ωB97M-V//ωB97X-D3(BJ) predicts that the gas-phase dissociation Ge(CH2SiMe3)Cl3⁻ → Ge(CH2SiMe3)Cl2 + Cl⁻ (remark: not checked against measurements) has a 0 K dissociation energy of 1.71 eV.
ωB97M-V//ωB97X-D3(BJ) predicts that the gas-phase dissociation styrene⁺ → C8H7⁺ (SMILES [CH]=Cc1ccccc1) (rearranged) + H (remark: not checked against measurements) has a 0 K dissociation energy of 2.73 eV.
ωB97M-V//ωB97X-D3(BJ) predicts that the reaction SiFClBr⁺(g) → SiFCl⁺(g) + Br(g) (remark: not checked against measurements) has a 0 K dissociation energy of 4.02 eV.
ωB97M-V//ωB97X-D3(BJ) gives the gas-phase dissociation LuBr2⁻ → LuBr⁻ + Br (remark: not checked against measurements) a 0 K dissociation energy of 5.33 eV.